Computed values

crystal, symmetry, system, theory, remark, result
VO2, Pnma, "neutral V vacancy, V-rich", r²SCAN+U, -, defect formation energy 5.89 eV
Ti₂Y₂O₇(110) surface, "C2/m, No. 12", terminated by O over O and Y, r²SCAN, -, surface energy 1.14 J/m²
baddeleyite-type HfO₂, -, Zr_{Hf}–V_{Hf} center, PBE0, the host may rearrange around Zr_Hf–v_Hf(-1); the host may rearrange around v_Hf(-1), binding energy (positive if they attract) (Zr_Hf(0) + v_Hf(-1) → Zr_Hf–v_Hf(-1)) 0.09 eV
MgCu₂SiTe₄, "I4̄2m, No. 121", P_{Si}, HSE, -, transition level above valence band (+1/0) 0.67 eV; transition level below conduction band (+1/0) 0.90 eV; transition level above valence band (0/-1) 1.12 eV; transition level below conduction band (0/-1) 0.44 eV
MgZn2O3, Imm2, "N on O's site, site 4d at 0 0.17 0.75, in the growth that favours it most", r²SCAN with HSE06 band edges, -, formation energy with Fermi level at valence band top (charge +1) 1.80 eV; formation energy with Fermi level at valence band top (charge 0) 2.59 eV; formation energy with Fermi level at valence band top (charge -1) 4.73 eV
monoclinic ZrO2, P21/c, Ge on Zr's site next to La on Zr's site, PBE0, -, transition level above valence band (0/-1) 1.51 eV; transition level above valence band (-1/-3) 4.46 eV
Ce3Ga4Cl, I4/mcm, "(110) surface, ending in Ce2Cl2 over Ce", r²SCAN, -, work function 2.34 eV
double perovskite BiNdSr₂O₆(010) surface, -, "terminated by O over O and SrO, from the bulk band edges", r²SCAN, 4f levels left out, electron affinity 3.68 eV